With PBE, we obtain for CoMnP (P6̄2m, #189) a near-Fermi-level density of states (DOS, window half-width ≈ 0.2 eV) of 0.534 states/eV per atom, a spin polarisation near the Fermi level of -51.10 % and a largest on-site spin moment of 2.691 Bohr magnetons.

Calculations on bcc tungsten with PBE yield an a-axis lattice constant of 3.185 Å, a mass density of 18.89 g/cm³ and an average nearest-neighbour interatomic distance of 2.759 Å. When it is measured, a = 3.165 Å (bcc, 298 K) and the density is 19.26 g/cm³ (polycrystal, rolled sheet, recrystallised).

With PET-OMat-S (machine-learned potential), we obtain for AgLiO₆Ta₂ (R32, #155) (+3% biaxial strain in the (0001) plane) an elastic strain energy of 13.82 meV/atom and an avg. in-plane stress (+ = tension) of 5.938 GPa.

Calculations on GePdV (P4/nmm, #129) with PET-OMAD-S (machine-learned potential) yield a heat of formation of -0.38 eV atom⁻¹.